{"compound": "GaAlNAs", "space_group": "R3m", "system": "-0.75% biaxial strain in the (0001) plane", "method": "DFT (r2SCAN)", "volume per atom [Å^3/atom]": 16.4}
{"compound": "rhombohedral BiAlO3", "space_group": "R3c", "method": "DFT (PBE)", "volume per atom [Å^3/atom]": 11.4}
{"compound": "Ga₅N₄As", "space_group": "I-4m2", "method": "GFN1-xTB (tight binding)", "volume per atom [Å^3/atom]": 14.9}
{"compound": "W₃MoO₁₂", "space_group": "Pmm2", "system": "+1.5% (100) biaxial strain", "method": "MACE-MPA-0 (machine-learned potential)", "volume per atom [Å^3/atom]": 14.8}
{"compound": "TiSiC₂", "space_group": "P3m1", "method": "PET-OMat-S (machine-learned potential)", "volume per atom [Å^3/atom]": 11.9}
{"compound": "Al3P2As", "space_group": "P3m1", "system": "+1.5% uniaxial strain along [0001]", "method": "GFN1-xTB (tight binding)", "volume per atom [Å^3/atom]": 21.6}
{"compound": "Ga₂PAs", "space_group": "F-43m", "method": "DFT (PBEsol)", "volume per atom [Å^3/atom]": 21.3}
{"compound": "ScGa₂N₃", "space_group": "P3m1", "method": "DFT-LDA", "volume per atom [Å^3/atom]": 12.1}